Calculated properties

At the PBE0 level, BF2 (P21/c) shows a calculated lowest direct bandgap of 7.605 eV. At the HSE06 level, ScAlN2 (R3m) shows a calculated lowest direct bandgap of 4.373 eV. According to DSH, TaAsO5 (P4/nmm) (-1.2% uniaxial deformation along [110]) has a calculated lowest direct bandgap of 7.511 eV. According to HSEsol, wurtzite zinc(II) selenide (+3% uniaxial deformation along [1-100]) has a calculated lowest direct bandgap of 2.193 eV. Experimentally, unstrained ZnSe (wurtzite, P63mc) has a band gap of 2.8 eV. According to SCAN+rVV10, GaAl5P5As (Cm) (under biaxial strain of +2% in the (001) plane, other dimensions fixed) has a calculated lowest direct bandgap of 2.119 eV. At the DD-RSH-CAM level, ordered Sc0.5In0.5N (R-3m) (external pressure of 9 GPa) shows a calculated lowest direct bandgap of 3.968 eV. At the HSE06 level, Ag2HgBr2I2 (P1) shows a calculated lowest direct bandgap of 2.290 eV. At the PBEsol level, GeSi2 (Imma) (external pressure of 2 GPa) shows a calculated lowest direct bandgap of 0.810 eV.